rutile GeO2 (P42/mnm) with Nb at 6.25% of the Ge positions and a dopant density of 2.2 × 10²¹ /cm³, regularly spaced neutral dopants, constrained to the pristine r2SCAN cell, no SO coupling / HSE06 on r²SCAN geometries (remark: not checked against measurements) / mean energy of the second-lowest majority-spin Nb d level in the conduction band relative to the VBM: 5.67 eV / second-lowest majority-spin Nb d conduction-band level bottom above the VBM: 5.64 eV / second-lowest majority-spin Nb d CB-level top, E − E_VBM: 5.69 eV / filling fraction of the second-lowest Nb d level in the conduction band for the majority spin: 0.0 % / percentage of the second-lowest majority-spin Nb d level in the conduction band residing on the Nb atom: 79 %